Calculated properties

double perovskite NaLa2TaO6, +3% uniaxial strain along [100], other dimensions held / rMS-RPBEl / computed Eg^dir 4.382 eV
Ca2AlNbO6 (I4/m) / DFT-HSE06 / computed Eg^dir 4.993 eV
YGe2TaO8 (I-4m2) / DD-RSH-CAM / computed Eg^dir 7.044 eV
ScGeNO2 (#74) / DFT-HSE06 / computed Eg^dir 2.526 eV / hole effective mass (harmonic mean over directions) 0.715 m_e
La2Si2O7 (#12) / LDA+U / computed Eg^dir 4.597 eV
Zn3Cd3Se2Te4 (P3m1) / TASK / computed Eg^dir 1.224 eV
Sc2Se3 (Pnma), +3% biaxial strain in the (001) plane / DFT-HSE06 / computed Eg^dir 0.951 eV / energy relative to the unstrained structure 15.68 meV atom⁻¹ / avg. in-plane stress (+ = tension) 3.733 GPa; vs experimental value: unstrained Sc2Se3 (Fddd): band gap 2.13 eV
K2CuIrH6 (#164), +1% biaxial strain in the (0001) plane, other dimensions held / DD-r2SCANH / computed Eg^dir 4.526 eV